With DFT (r2SCAN), we obtain for the (0 1 0) surface of orthorhombic platinum monogermanide (d$_{slab}$ = 9.2 Å) a density of states within about 0.2 eV of the Fermi level of 0.425 states/eV per atom.
Calculations on the (1 1 0) surface of Cu4 Zn1 (I4/m) (d$_{slab}$ = 12.3 Å) with DFT (PBE) yield a density of states within about 0.2 eV of the Fermi level of 0.316 states/eV per atom.
Calculations on copper gallium sulfide (CuGaS$_{2}$) (P3m1) with DFT (LDA) yield a density of states within about 0.2 eV of the Fermi level of 0.086 states/eV per atom.
With DFT (PBEsol), we obtain for the (1 0 0) surface of Cr2 N5 Ti3 (C2/m) (d$_{slab}$ = 8.4 Å) a density of states within about 0.2 eV of the Fermi level of 0.553 states/eV per atom, a spin polarisation near the Fermi level of 28.00 % and a largest spin moment on one atom of 1.745 μB.
With DFT (PBEsol), we obtain for the (100) surface of AgCuSn (I4/mmm) (6.2 Å film) (remark: doubtful: the cells may differ in a second way, such as a distortion that only some of them made, so their differences needn't come from the stated change) a density of states within about 0.2 eV of the Fermi level of 0.415 states/eV per atom.
With DFT (PBE), we obtain for the (0 1 0) surface of alpha-zirconium monosilicide (d$_{slab}$ = 7.6 Å) a density of states within about 0.2 eV of the Fermi level of 0.478 states/eV per atom.
Calculations on Hg2 I1 P1 (R3m) with PBE+D3(BJ) (remark: doubtful) yield a density of states within about 0.2 eV of the Fermi level of 0.058 states/eV per atom.
Calculations on the (1 1 0) surface of Si1 Ti2 Zn1 (Pmmm) (d$_{slab}$ = 4.5 Å) with DFT (PBEsol) yield a density of states within about 0.2 eV of the Fermi level of 1.207 states/eV per atom.
Calculations on a two-dimensional (2D) nanosheet of Ge2 Si1 (I4/mmm) (2 ML) with DFT (LDA) (remark: doubtful) yield a density of states within about 0.2 eV of the Fermi level of 0.363 states/eV per atom.
Calculations on the (110) surface of PtPdNi2 (Pmmm) (4.3 Å film) with DFT (LDA) yield a density of states within about 0.2 eV of the Fermi level of 2.010 states/eV per atom, a spin polarisation near the Fermi level of -64.51 % and a largest spin moment on one atom of 0.796 μB.
Calculations on the (1 1 0) surface of Mn1 P4 Rh1 (P2/m) (d$_{slab}$ = 4.8 Å) with PBE+rVV10L (remark: doubtful) yield a density of states within about 0.2 eV of the Fermi level of 0.265 states/eV per atom.
Calculations on Mo3MnAl2 (P4mm) with DFT (PBE) yield a density of states within about 0.2 eV of the Fermi level of 0.653 states/eV per atom.
With RPBE, we obtain for Pb1 Zn1 (Pm$\bar{3}$m) a density of states within about 0.2 eV of the Fermi level of 0.478 states/eV per atom and a mean Fermi velocity of 12.06 10⁵ m/s.
Calculations on a (100) film of TiNbO4 (about 10 Å thick ({110} on the underlying tetragonal axes), with Se for the outermost O) with DFT (PBEsol) yield a density of states within about 0.2 eV of the Fermi level of 0.514 states/eV per atom, a spin polarisation near the Fermi level of 16.45 % and a largest spin moment on one atom of 0.540 μB.
With DFT (PBE), we obtain for the (0 1 0) surface of C5 Hf1 Ta2 V2 (Imm2) (d$_{slab}$ = 8.8 Å) a density of states within about 0.2 eV of the Fermi level of 0.434 states/eV per atom.
With DFT (PBE), we obtain for As2 Ba1 Co1 Cu1 (I$\bar{4}$m2) a density of states within about 0.2 eV of the Fermi level of 0.826 states/eV per atom, a spin polarisation near the Fermi level of -23.28 % and a largest spin moment on one atom of 0.703 μB.